Calculated properties

| formula | space group | case | theory | electron affinity [eV] |
|---|---|---|---|---|
| double perovskite Ca2ScSbO6(010) | - | 8.5 Å film | r2SCAN+D3(BJ)-ATM | 3.60 |
| ThZrTiO6 | Cm | (010) surface, 3.9 Å film | hybrid DFT (HSE06) | 2.29 |